Within DD-RSH-CAM, Pt on Bi's site in rhombohedral Bi2Se3 in R-3m is found to have a d_NN(Pt–Se) at q = +1 of 2.52 Å, a distance of the Pt atom from the lattice site, charge +1 of 0.34 Å, a d_NN(Pt–Se) at q = -1 of 2.48 Å and a distance of the Pt atom from the lattice site, charge -1 of 0.32 Å. Within HSE06, interstitial Pt in 2H-MoSe2 in P63/mmc (remark: this charge state isn't settled) is found to have a d_NN(Pt–Se) at q = +1 of 2.32 Å.